complex of one indium vacancy and one added hydrogen atom near the boundary between an amorphous Al2O3 film and bixbyite-phase In2O3(001), 3.7 Å deep in bixbyite-phase In2O3, relative to interface 1 by TASK (remark: one site in one model; the same calculation in HSE06 missed its lab check) → position of the +2/+1 defect level above the bixbyite In2O3 valence band maximum 0.00 eV, position of the +1/-1 defect level above the bixbyite In2O3 valence band maximum 0.65 eV, position of the +1/-2 defect level above the bixbyite In2O3 valence band maximum 0.62 eV